DFT results

Sr3Ir2In3 (space group C2/m)
functional: DFT (r2SCAN)
hyperbolic spectral bandwidth Δ(ħω): 0.00 eV
average imaginary part of the interband relative permittivity (800–2500 nm): 32

La₃Ge₇ (space group No. 65)
functional: DFT (r2SCAN)
hyperbolic spectral bandwidth Δ(ħω): 0.00 eV
average imaginary part of the interband relative permittivity (800–2500 nm): 52

Ca₅Ga₆ (space group No. 65)
functional: DFT (r2SCAN)
hyperbolic spectral bandwidth Δ(ħω): 0.00 eV
average imaginary part of the interband relative permittivity (800–2500 nm): 18

Sc₂In₃Ga₃ (space group No. 47)
functional: DFT (r2SCAN)
hyperbolic spectral bandwidth Δ(ħω): 0.00 eV
average imaginary part of the interband relative permittivity (800–2500 nm): 35